Simulation summary

Compound  Case  Functional  Remark  Bond length O-Mg [Å]  Bond length O-Zr (to the adsorbate) [Å]
clean (100) surface of MgO  surface O atom (bonded to 4 Mg, and to Zr of the adsorbate; 0.5 Å above the adsorbate-free surface's top heavy atom) beside intact adsorbed ZrCl4, coverage 0.71 per nm²  r2SCAN+rVV10  a bond of the surface opens  2.30  1.92